DFT results

compound; case; functional; remark; axial ⁹¹Zr hyperfine coupling b (A∥ = a + 2b) [MHz]
m-zirconium dioxide; zirconium-site aluminum neighboring the oxygen vacancy, charge +2, spin 1/2, on the O site with 3 Zr at a mean 2.09 Å, about C1 symmetry, nucleus: Zr with 7 O at 2.04 to 2.30 Å, 4.35 Å from the atom with the most spin; DD-PBE0 on HSE06 geometries; the isotropic part lacks core polarization; -1.83